DFT results

Within PBE, neutral S_Ge (next to 1 S and 2 Se) in a sheet of Ge2SSe (supercell size: 32 atoms) (remark: doubtful: the k-mesh, or the interpolation on it, may be too coarse) is found to have an electron work function of 4.22 eV. When CoSi (P213) is measured, the work function is 4.87 eV (polycrystal). B2 cobalt monosilicide(110) surface (9.8 Å slab) was studied in PBE, where its electron work function equals 4.84 eV.